Simulation summary

CsRb3P2Br10 [Pmm2] by PET-MAD-S 1.6 (machine-learned potential) (remark: without LO-TO splitting) → top zone-centre optical mode 379 cm-1
MgZrPd<sub>2</sub> [P4/mmm, No. 123] by DFT-HSE06 (remark: without LO-TO splitting) → top zone-centre optical mode 256 cm-1
C12H14Ru [P212121], at 4.5 GPa by r2SCAN+D3(BJ) (remark: without LO-TO splitting) → top zone-centre optical mode 3250 cm-1
Hf<sub>4</sub>Ru<sub>5</sub>Li [P4/mmm, No. 123] by DFT-PBEsol (remark: without LO-TO splitting) → top zone-centre optical mode 503 cm-1
Sr<sub>3</sub>GeS [Pm-3m, No. 221] by BEEF-vdW (remark: without LO-TO splitting) → top zone-centre optical mode 281 cm-1
Cd<sub>2</sub>Mg<sub>4</sub>Se<sub>3</sub>Te<sub>3</sub> [P3m1, No. 156] by DFT-r2SCAN (remark: without LO-TO splitting) → top zone-centre optical mode 314 cm-1
MnCu3 [Pm-3m] by DFT-PBEsol (remark: not the ground state; without LO-TO splitting) → top zone-centre optical mode 252 cm-1
Hf<sub>2</sub>Mg<sub>2</sub>C [R-3m, No. 166] by DFT-PBEsol (remark: without LO-TO splitting) → top zone-centre optical mode 614 cm-1